{"compound": "Ti2CN", "space_group": "R-3m", "system": "+1% biaxial strain in the (0001) plane", "method": "PET-OMAD-S (machine-learned potential)", "energy relative to the unstrained cell [meV/atom]": 3.067, "mean in-plane stress, positive in tension [GPa]": 5.052}
{"compound": "GaAlNP", "space_group": "Pm", "system": "[010]–[100] shear strain: +6.75%", "method": "PET-OMat-S (machine-learned potential)", "energy relative to the unstrained cell [meV/atom]": 11.57, "shear stress [GPa]": 3.485}